When C15 TiCo2 (space group Fd-3m) is calculated with HSE03, the electronic density of states near the Fermi level (within about 0.4 eV) is 0.977 states/eV per atom.

When Ga4Co2Hf3 (space group P-6) is calculated with GGA-PBEsol, the electronic density of states near the Fermi level (within about 0.4 eV) is 0.510 states/eV per atom, the arithmetic mean of the Voigt and Reuss shear moduli is 60.16 GPa, the modulus of elasticity (Hill average) is 159.5 GPa, the C11 is 235.0 GPa, the C12 is 81.09 GPa and the C13 is 142.8 GPa.

We ran HSE on the V_Y⁰ defect (6-fold site) in Y4TeSe2 (space group R-3m) (28-atom simulation cell) and found that its electronic density of states near the Fermi level (within about 0.4 eV) is 0.490 states/eV per atom.

When the V_Mo⁰ defect (next to 1 Mo and 11 Pd) in Pd13Mo3 (space group Amm2) (32-atom simulation cell) is calculated with r2SCAN+rVV10+SOC, the electronic density of states near the Fermi level (within about 0.4 eV) is 0.931 states/eV per atom.